We ran DD-PBE0 on HSE06 geometries on a vacancy of Ga next to a vacancy of N in wurtzite GaN [P63mc] (charge +2, spin 1, about Cs symmetry, nucleus: N with 3 Ga at 1.92 to 1.93 Å, with the most spin, mean of 2 alike) and found that its isotropic ¹⁴N hyperfine coupling a is 16.5 MHz, its axial ¹⁴N hyperfine coupling b (A∥ = a + 2b) is 18.2 MHz, its quadrupole coupling eQVzz/h of ¹⁴N is 3.89 MHz and its net spin on the atom (in its Voronoi cell) is 0.795 electrons. We ran r2SCAN+rVV10//rev-vdW-DF2 on γ-TiH [P42/mmc] (remark: not checked against measurements) and found that its formation energy is -0.4 eV per atom. We ran r2SCAN + T-matrix and Boltzmann transport on interstitial N in C [Fd-3m] (charge +1, no free-carrier scattering, 1e20 defects/cm³, 300 K, relaxation-time approximation) (remark: this method missed its lab check on dopants that give free carriers) and found that its phonon frequency (below which 50% of the heat is carried) is 6.1 THz and its phonon mean free path (below which 50% of the heat is carried) is 380 nm. When O vacancy with added H near the amorphous HfO<sub>2</sub>/amorphous In<sub>3</sub>GaZn<sub>2</sub>O<sub>8</sub> interface (distance from interface 1 into the amorphous In<sub>3</sub>GaZn<sub>2</sub>O<sub>8</sub>: 0.5 Å) is calculated with hybrid DFT (HSE06) (remark: one site in one model; the passivant doesn't stay bonded at the defect), the net spin moment (charge state +3) is 0.00 μB, the length of the H atom's shortest bond, to O (charge state +3) is 0.969 Å and the intrinsic atomic orbital (IAO) charge of the H atom (charge state +3) is 0.36 e. We ran r2SCAN ΔSCF on r2SCAN+rVV10 geometries on an N atom (in C10H23MoN3; bonded to C and Mo; accepting an H bond from O; one of 2 alike) of the adsorbed product of the step O-Mo(NtBu)2(NMe2)* + O → O-Mo(NtBu)2(NMeCH2)* + OH (earlier: Mo(NtBu)2(NMe2)2 binds at O-H and loses NMe2 as HNMe2) on α-cristobalite SiO2(101) with 4.9 single silanols per nm² (coverage 0.61 per nm²) (remark: its lab check passed, but had no case like this; the product may have lower forms) and found that its core-level N 1s binding energy (from the vacuum level of the adsorbate-free surface, calibrated to one measured line) is 402.64 eV. When single Ag atom on freestanding 1T-TiS<sub>2</sub> monolayer with two S vacancies at nearest sites on opposite faces is calculated with rev-vdW-DF2 on r2SCAN+rVV10 geometries (remark: not checked against measurements; the empty opening is metastable), the barrier to pass through the sheet from where it lands is 1.08 eV. When MoO2Br2 adsorbed on a full inhibitor layer of acetylacetone (enol) (bound by Hacac + NH2* → C5H7O2* + NH3; 3.4 per nm²), less one molecule per cell, on a-Si<sub>3</sub>N<sub>4</sub> with 4.3 NH<sub>2</sub>/nm² and 4.3 NH/nm² (1.16 nm² slab cell, gas phase at 10 Pa) is calculated with transition-state theory on HSE06-D3(BJ)//r2SCAN+rVV10 (remark: not checked against measurements; one patch of a glass that a learned potential made; the slab has a lower form; with estimated vibrations), the log10 of the equilibrium fractional coverage by the intact molecule, ignoring reactions (400 °C) is -6.1. We ran DFT (r2SCAN) on an O atom (bonded to 3 In and 1 Zn; 3.00 Å from the defect) at interstitial H (charge -1; as H on metal; nearest metals In at 1.9 Å, In at 2.0 Å, In at 2.8 Å, In at 3.1 Å and In at 3.4 Å) in amorphous indium gallium zinc oxide with an atomic ratio of In:Ga:Zn = 2:2:1 (remark: such values missed their lab check; a learned potential made the glass; usually not the lowest form at this charge) and found that its quadrupole coupling C_Q of ¹⁷O is -2.72 MHz and its field-gradient asymmetry η is 0.51. We ran RPBE//rev-vdW-DF2 on the reaction Mo((CH3)3CN)2(N(CH3)2)2(NH2)* + H* → Mo((CH3)3CN)2(N(CH3)2)(NH2)* + HN(CH3)2* on Mo/N-terminated β-Mo2N(001) (remark: this method puts whole depositions too far uphill) and found that its reaction energy (each species adsorbed separately) is -2.26 eV. We ran B2GP-PLYP-D3(BJ)//ωB97X-D3(BJ) on the reaction FeH(CO)<sub>3</sub>(g) → FeH(CO)<sub>2</sub>(g) + CO(g) (remark: not checked against measurements; a ground state's spin is unsure; spin-contaminated) and found that its bond dissociation energy at 0 K is 2.49 eV. When the gas-phase dissociation ZnMe(OSiH3) → Zn(OSiH3) + CH3 is calculated with ωB97M-V//ωB97X-D3(BJ) (remark: not checked against measurements), the bond dissociation energy at 0 K is 3.32 eV. When the (110)_bcc//(111)_fcc Ta/Cu interphase boundary (layer sequence from the bottom, lattice-matched with 10:14 surface cells, maximum strain of 1.6%, close-packed rows rotated 9° from the crystal below, about 50% of atoms randomly exchanged between the two boundary planes, most stable of 3 small samples) is calculated with LAK + Landauer transport (remark: the same calculation in r2SCAN missed its lab check on sharp joins of pure metals; the mixing is imposed, and needn't be stable), the specific resistance is 1.18 fΩ m², the mean electron reflection probability (incident from the lower Ta) is 68.4 %, the mean electron reflection probability (incident from the upper Cu) is 53.7 % and the Landauer conductance per area is 0.5170 ×10¹⁵ S/m². We ran optB88-vdW//rev-vdW-DF2 on the reaction Ti(HN(CH3)2)(N(CH3)2)2(NH2)(Cp)* → Ti(N(CH3)2)2(NH2)(Cp)* + HN(CH3)2* on N/Ti-terminated TiN(100) (remark: this method puts whole depositions too far uphill) and found that its reaction energy (each species adsorbed separately) is -1.67 eV. We ran hybrid DFT (HSE06) on oxygen vacancy (V_O) close to the interface between amorphous HfO<sub>2</sub> and amorphous SiO<sub>2</sub> (0.6 Å into the amorphous HfO2 from interface 2, total charge +1, reaction: H in the O vacancy → the vacancy + H on a nearby anion) (remark: one path at one site in one model; an end point may not be fully relaxed; more than one step, with one saddle converged; the products have a lower arrangement; not checked against measurements) and found that its reverse barrier is 0.04 eV. When the gas-phase reaction RhCp(C2Me2)(CO) → RhCp(C2Me2) + CO (C2Me2: 2-butyne) is calculated with ωB97M(2)//PBE0-D3(BJ) (remark: not checked against measurements), the bond dissociation enthalpy at 298 K is 122.3 kJ/mol. We ran LAK + Landauer transport on the Σ29 (423)[11-2] symmetric tilt grain boundary in bcc Mo (remark: the same calculation in r2SCAN missed its lab check) and found that its specific resistance is 0.881 fΩ m², its mean electron reflection probability is 50.3 % and its Landauer conductance per area is 0.5717 ×10¹⁵ S/m². We ran HSE06 (relaxed in HSE06) on O interstitial in amorphous In-Ga-Zn-O (In:Ga:Zn = 1:3:6) (site relaxing to a peroxide at q = 0, d(O–Zn) = 1.96, 1.98 Å on the first O and 2.01, 2.07 Å on the second, E<sub>F</sub> = E<sub>CBM</sub>, μ_O = ½E(O<sub>2</sub>)) (remark: a learned potential made the glass; not checked against measurements, and a related check on crystals missed; one site in one model) and found that its formation energy (charge -1) is -0.12 eV and its formation energy (charge -2) is -1.51 eV. When substitutional Ge on the Al site in α-Al<sub>2</sub>O<sub>3</sub> is calculated with hybrid DFT (HSE06), the distance from the Ge atom to its nearest neighbour, O (charge +1) is 1.84 Å, the displacement of the Ge atom from the lattice site (charge +1) is 0.01 Å, the distance from the Ge atom to its nearest neighbour, O (charge -1) is 2.06 Å, the displacement of the Ge atom from the lattice site (charge -1) is 0.27 Å, the distance from the Ge atom to its nearest neighbour, O (charge -3) is 2.05 Å and the displacement of the Ge atom from the lattice site (charge -3) is 0.72 Å. When a C atom (in C3H6O2; bonded to 2 H and 2 C) of reacted EtCOOH (inserted into a surface Si-Si bond) on hydrogen-passivated Si(100)-2×1 surface with a single H on every dimer atom (areal coverage of 0.85 per square nanometer) is calculated with r2SCAN ΔSCF on r2SCAN+rVV10 geometries (remark: other products may be lower), the core-level C 1s binding energy (from the vacuum level of the adsorbate-free surface, calibrated to one measured line) is 289.71 eV. We ran r2SCAN+rVV10 on interstitial Pd in 2H-WSe2 [P63/mmc] and found that its Bader charge of the Pd atom (defect charge 0) is -0.02 e. When substitutional Ag on the Ti site in rutile TiO<sub>2</sub> (spin-polarized, total moment 1 μB at charge state -2 and 0 μB at charge state -3) is calculated with HISS (remark: depends on the cell's size; the host also self-traps holes; from an extrapolated curve; such barriers missed their lab check, and real ones can be far lower), the classical capture barrier from the configuration-coordinate curves (hole capture at charge -3) is 1.04 eV. We ran optB88-vdW on rev-vdW-DF2 geometries on an ordered monolayer of the silanetriol C18H40O3Si (O-H* + R-Si(OH)3 → O-Si(OH)2R* + H2O, R = octadecyl) on 4H-SiC(0001), with one OH on each top Si atom (remark: this kind of calculation missed its lab check; on the hexagonally stacked one of this polytype's two terraces; the silanes aren't cross-linked; at one density or more, a proton has passed between the heads, so the equation gives their average form) and found that its packing density with the lowest energy per molecule (out of 3.49, 4.07 and 4.88) is 4.07 molecules/nm². We ran DFT (r2SCAN) on a freestanding 0.55-nm-diameter nanowire oriented along the [100] direction of PtAl [P2<sub>1</sub>3] (8 atoms per unit cell, composition Al<sub>4</sub>Pt<sub>4</sub>) (remark: partly reconstructed from the ideal cut) and found that its density of states at the Fermi level is 0.459 states/(eV atom). When substitutional C on the O site complexed with H in an interstitial position in monoclinic HfO<sub>2</sub> [P2<sub>1</sub>/c] (charge -1, at a 4-fold site of O, C1 symmetry, local vibrational mode: the highest of 2, mainly a stretch of C-H) is calculated with DFT (r2SCAN), the isotope shift of the harmonic wavenumber (D in place of the defect's H) is -772.1 cm-1, the harmonic H/D wavenumber ratio (D in place of the defect's H) is 1.359 and the isotope shift of the harmonic wavenumber (¹³C in place of ¹²C at the defect's C) is -8.8 cm-1. When the dissociative (e,2e) ionization of gas-phase B(CF<sub>3</sub>)Cl<sub>2</sub> to CF<sub>3</sub>⁺ and neutral BCl<sub>2</sub> is calculated with CCSD(T)//ωB97X-D3(BJ) (remark: not checked against measurements), the thermochemical threshold energy at 0 K is 13.35 eV. When B on Ge's site in diamond-cubic Ge [Fd-3m] (at the measured lattice, charge -1, Td symmetry, local vibrational mode: the only one, 3-fold degenerate) is calculated with DFT (r2SCAN), the harmonic wavenumber is 533 cm-1, the harmonic wavenumber (64-site cell, one k-point) is 548 cm-1 and the harmonic wavenumber (¹⁰B in place of ¹¹B at the defect's B) is 557 cm-1. We ran r2SCAN+rVV10 on a free-standing (101) film of 5 cation layers cut from tetragonal (P42/nmc) ZrO2 (indexed on a 3.6 × 3.6 × 5.2 Å cell, with 4 H2O taken up on each face per 45 Å² cell) (remark: not checked against measurements) and found that its spacing between cation layers 1 and 2 (counted from the surface, mean of both faces) is 2.990 Å and its spacing between cation layers 2 and 3 (counted from the surface, mean of both faces) is 2.971 Å. We ran rev-vdW-DF2 on the reaction 6 Al(CH3)3(g) + 1/2 [ScI3]2(g) → Al3Sc(s) + 3 AlI(g) + 18 CH3(g) (remark: this method missed its lab check, putting depositions too far uphill) and found that its electronic reaction energy is 36.74 eV, its reaction free energy with each gas at 1 bar (200 °C) is 25.87 eV, its reaction free energy with each gas at 1 bar (300 °C) is 23.95 eV and its reaction free energy with each gas at 1 bar (400 °C) is 22.04 eV. When the 2×1-reconstructed Si<sub>0.5</sub>Ge<sub>0.5</sub>(100) surface, one H per dimer atom, after 6.5 H per square nanometre are replaced by Cl (cell area 1.23 nm²) is calculated with r2SCAN+rVV10 (remark: one random arrangement of the alloy), the mean Bader charge before the modification (surface Ge bonded to 1 Cl of the added atoms) is 0.14 e, the mean Bader charge after the modification (surface Ge bonded to 1 Cl of the added atoms) is 0.35 e, the mean length of the intact back bonds to Ge, Si before the modification (surface Ge bonded to 1 Cl of the added atoms) is 2.431 Å and the mean length of the intact back bonds to Ge, Si after the modification (surface Ge bonded to 1 Cl of the added atoms) is 2.439 Å. We ran r2SCAN+rVV10 on wurtzite MgO with 2 Be for Mg in 16 formula units (one quasi-random realization, no residual stress) (remark: not checked against measurements; the wurtzite cell's phonons weren't tested) and found that its energy relative to the rock-salt phase is 85.7 meV per formula unit. We ran BEEF-vdW on rev-vdW-DF2 geometries on an ordered monolayer of the thiol C12H10S (R-SH → RS* + ½ H2, R = biphenyl-4-yl) on bare Cu(100) substrate (2-molecule cell, 5.26 molecules/nm²) (remark: not checked against measurements; without the metal adatoms that real thiolates bind) and found that its reaction energy per molecule (from the uncoated surface and the gas, negative if favourable) is -1.12 eV. We ran DFT (r2SCAN) on an O atom (bonded to 3 In; 3.32 Å from the defect) at an O vacancy (charge 0; the missing O was bonded to 1 In and 2 Ga; nearest metals Ga at 1.5 Å, Ga at 1.6 Å, In at 2.3 Å, In at 3.5 Å and Ga at 3.6 Å) in amorphous In-Ga oxide (In:Ga = 1:1) (remark: such values missed their lab check; a learned potential made the glass; includes a lasting rearrangement of the glass) and found that its quadrupole coupling C_Q of ¹⁷O is 4.59 MHz and its field-gradient asymmetry η is 0.68.